First-principles data

compound	space group	system	functional	remark	result	measured
spherocobaltite (cobalt(II) carbonate)	-	-	PW91	-	largest atomic spin magnetic moment 2.513 Bohr magnetons	-
YScN2(110) surface	P4/mmm	9.5 Å film	SevenNet-l3i5 (machine-learned potential)	-	surface energy σ 0.83 J/m²	-
chalcopyrite-type zinc tin antimonide(110) surface	-	6.7 Å film	r2SCAN meta-GGA	-	electron work function 4.77 eV	-
Ti3GaBe2(10-10) surface	P-3m1	11.0 Å film	r2SCAN meta-GGA	doubtful: it includes the strain energy of another functional's geometry	surface energy σ 2.23 J/m²	-
B1 lithium chloride(110) surface	-	12.6 Å film	SevenNet-l3i5 (machine-learned potential)	-	surface energy σ 0.30 J/m²	-
Sb3AsSe3	R3m	S_As defect, 1 in 4	PET-OMat-S (machine-learned potential)	-	substitution energy E_sub 1.35 eV	-
WC-type zirconium monotelluride(11-20) surface	-	3.8 Å film	GGA-PBE	-	N(E) within ~0.2 eV of EF 1.419 states/eV per atom	-
HfSnO4	C2/m	-	RPBE	-	cell volume per atom 14.8 Å³/atom	-
Hg2PtPd3Te6	C2/m	-	PW91	-	formation enthalpy -0.27 eV per atom	-
In2TeSe	R3m	ultrathin sheet, 1 layer	r2SCAN+D3(BJ)	doubtful	ionization potential (IP) 5.91 eV	-
W2SSe3	C2/m	-	GLLB-SC	-	directional harmonic mean hole mass ⟨1/mh*⟩⁻¹ 0.877 m0	-
Pt6CaSrO8	Pm-3	-	MACE-MPA-0 (machine-learned potential)	-	cell volume per atom 12.7 Å³/atom	-
delta3-molybdenum mononitride	-	C_N defect (site 2 of 2), 1 in 16	GGA-PBE	-	N(E) within ~0.4 eV of EF 0.434 states/eV per atom	-
WNbSe4	P-6m2	Nb_W^0 defect, 24-atom cell	r2SCAN meta-GGA	doubtful	N(E) within ~0.4 eV of EF 0.504 states/eV per atom	-
In6Se5S	Cm	ultrathin sheet, 1 layer	PBE0@PBE	doubtful	ionization potential (IP) 6.88 eV	-
GaMg2Li(110) surface	Fm-3m	4.6 Å film	DFT-LDA	doubtful	N(E) within ~0.2 eV of EF 0.273 states/eV per atom	-
Cu3Co(110) surface	P4/mmm	7.0 Å film	MACE-MPA-0 (machine-learned potential)	-	surface energy σ 1.60 J/m²	-
GeSi2N4	Pm	C_N defect (site 3 of 8), 6.25% C	WC	-	computed width of the largest electronic gap close to EF 2.400 eV; computed HOMO-LUMO gap 0.321 eV	-
CaMgO4	P21/c	neutral Ca-on-Mg antisite, 24-atom cell	PBE0@PBE	-	computed width of the largest electronic gap close to EF 6.444 eV; computed HOMO-LUMO gap 6.444 eV	-
4H-silicon carbide	P63mc	under +1.2% of biaxial strain in the (0001) plane	GGA-PBE	-	computed width of the largest electronic gap close to EF 2.226 eV; computed HOMO-LUMO gap 2.226 eV	unstrained SiC (4H, P63mc): band gap 3.2 eV (indirect)
Hf3ZrMoWN6	R3	neutral Hf vacancy (site 2 of 3), 48-atom cell	r2SCAN meta-GGA	-	N(E) within ~0.4 eV of EF 0.384 states/eV per atom	-
Zn2PBr	R3m	-	r2SCAN meta-GGA	-	computed energy band gap 0.29 eV	-
Pb4C3Ge	P-4m2	-	r2SCAN meta-GGA	doubtful: the average over energy may be far from the value at the Fermi level itself, and can even change the other way	N(E) within ~0.4 eV of EF 0.206 states/eV per atom	-
Ga5P4As	Cm	Mg_Ga defect (site 2 of 5), 1 in 15	GGA-PBE	doubtful: it includes the strain energy of another functional's geometry	substitution energy E_sub 0.51 eV	-
WZ aluminum arsenide(11-20) surface	-	16.0 Å film	PBE0@PBE	-	computed lowest direct band-gap energy E_dir 2.967 eV	bulk AlAs (cubic, F-43m): smallest direct gap 2.95 eV
La2CrAlO6	R-3	neutral Cr vacancy, 40-atom cell	GGA-PBE	-	average outward breathing displacement of the defect's nearest neighbours 0.133 Å; maximum host-atom displacement Δr_max 0.348 Å	-
silicon phosphide	-	ultrathin sheet	GGA-PBE	-	ionization potential (IP) 5.84 eV	-
SnTiPbSrO6	F-43m	-	GGA-PBEsol	doubtful: it includes the strain energy of another functional's geometry	mixing energy relative to Pb2TiSnO6 and Sr2TiSnO6 in the Fm-3m structure -1.114 meV/atom	-
4H-copper(0001) surface	P63/mmc	14.5 Å film	RPBE	doubtful: it includes the strain energy of another functional's geometry	surface energy σ 1.09 J/m²	Cu (Fm-3m): mean surface energy 1.65 J/m²
MgS	-	(001) film, about 10 Å thick, with Cd for the outermost Mg	HSE06@PBE	-	computed lowest direct band-gap energy E_dir 2.947 eV	-
TiZr2HfO8	Fmm2	N_O defect (4-fold site), 1 in 16	GGA-PBE	doubtful: it includes the strain energy of another functional's geometry	substitution energy E_sub 4.96 eV	-
platinum diarsenide(001) surface	C2/m	22.1 Å film	GGA-PBEsol	-	computed energy band gap 0.00 eV	bulk PtAs2 (Pa-3): band gap 0.8 eV (polycrystal, thermal gap, approximate, sintered sample, from 700-1000 K data, resistivity vs temperature)